{"compound": "Ge3 Ni2 Pd1 Pt1 Si1", "space_group": "Pm", "method": "MACE-MPA-0 (machine-learned potential)", "bulk modulus [GPa]": 136}
{"compound": "Au4Cu4In intermetallic", "space_group": "I4/m", "method": "HSE06 hybrid DFT", "calculated energy band gap [eV]": 0.00}
{"compound": "Sc3PdAg2 intermetallic", "space_group": "P4/mmm", "system": "neutral Pd_{Sc} center (14-fold site), 24 atoms per supercell", "method": "BEEF-vdW", "near-Fermi-level density of states (DOS, window half-width ≈ 0.4 eV) [states/eV per atom]": 0.914}
{"compound": "Mg2RhIn3 intermetallic", "space_group": "Pmma", "system": "neutral O_{i} center, 24-atom simulation cell, with respect to the elemental phases", "method": "r2SCAN meta-GGA", "energy of formation [eV]": -1.67}